Calculated properties

r²SCAN run on Pt3Cu3Ga2 (Pmmm) finished: electrons per atom (filled shells, Ga 4p) = 2.3, band centre from the Fermi level (filled shells, Ga 4p) = -4.96 eV
r²SCAN run on Zr5Sb3 (No. 62) finished: electrons per atom (filled shells, Zr 4d) = 3.2, band centre from the Fermi level (filled shells, Zr 4d) = -2.02 eV, electrons per atom (filled shells, Sb 5s) = 1.5, band centre from the Fermi level (filled shells, Sb 5s) = -10.37 eV, electrons per atom (filled shells, Sb 5p) = 3.6, band centre from the Fermi level (filled shells, Sb 5p) = -3.76 eV
r²SCAN run on Ca2YSbO6 (No. 7) finished: electrons per atom (filled shells, O 2p) = 5.1, band centre from the valence band top (filled shells, O 2p) = -1.59 eV
r²SCAN run on Ti5Ni2Zn4 (No. 55) finished: electrons per atom (filled shells, Ti 3d) = 3.1, band centre from the Fermi level (filled shells, Ti 3d) = -1.80 eV, electrons per atom (filled shells, Ni 3d) = 8.8, band centre from the Fermi level (filled shells, Ni 3d) = -2.85 eV, electrons per atom (filled shells, Zn 3d) = 9.9, band centre from the Fermi level (filled shells, Zn 3d) = -7.28 eV
r²SCAN run on ScMgPdZn (No. 216) finished: electrons per atom (filled shells, Sc 3d) = 2.1, band centre from the Fermi level (filled shells, Sc 3d) = -1.84 eV, electrons per atom (filled shells, Pd 4d) = 9.4, band centre from the Fermi level (filled shells, Pd 4d) = -3.33 eV, electrons per atom (filled shells, Zn 3d) = 10, band centre from the Fermi level (filled shells, Zn 3d) = -7.44 eV
r²SCAN run on Cs2Hg3F8 (No. 12) finished: electrons per atom (filled shells, Cs 5p) = 6.0, band centre from the valence band top (filled shells, Cs 5p) = -5.48 eV, electrons per atom (filled shells, Hg 5d) = 9.9, band centre from the valence band top (filled shells, Hg 5d) = -3.83 eV, electrons per atom (filled shells, F 2p) = 5.7, band centre from the valence band top (filled shells, F 2p) = -2.20 eV
r²SCAN run on Mg4AuZn3 (R-3m) finished: electrons per atom (filled shells, Au 5d) = 9.8, band centre from the Fermi level (filled shells, Au 5d) = -5.29 eV, electrons per atom (filled shells, Zn 3d) = 10, band centre from the Fermi level (filled shells, Zn 3d) = -7.74 eV
r2SCAN+rVV10 run on RbK3Tl4Br8 (R-3m) finished: electrons per atom (filled shells, Rb 4p) = 6.0, band centre from the valence band top (filled shells, Rb 4p) = -9.44 eV, electrons per atom (filled shells, K 3p) = 6.0, band centre from the valence band top (filled shells, K 3p) = -12.32 eV, electrons per atom (filled shells, Tl 6s) = 2.0, band centre from the valence band top (filled shells, Tl 6s) = -3.37 eV